{"compound": "CsKPtH2", "space_group": "R3m", "method": "WC", "electron effective mass m* [m₀]": 0.71}
{"compound": "Hg2Cd2SeTe3", "space_group": "Fmm2", "method": "r²SCAN", "remark": "doubtful: the gap is so narrow that the bands may be inverted", "electron effective mass m* [m₀]": 0.02}
{"compound": "CsRbSn2F6", "space_group": "Amm2", "method": "HSE", "remark": "doubtful", "electron effective mass m* [m₀]": 5.69}
{"compound": "Mg2Zn2S3Te", "space_group": "P3m1", "method": "SCAN+rVV10", "electron effective mass m* [m₀]": 0.20}
{"compound": "Al2NP", "space_group": "Pmn21", "method": "MS2", "electron effective mass m* [m₀]": 0.28}
{"compound": "O3-NaScO2", "method": "GGA-PBEsol", "electron effective mass m* [m₀]": 1.11}
{"compound": "IrSbTe", "space_group": "Pca21", "method": "r²SCAN", "electron effective mass m* [m₀]": 0.68}
{"compound": "MgCuP", "space_group": "F-43m", "method": "OFR2", "remark": "doubtful", "electron effective mass m* [m₀]": 0.12}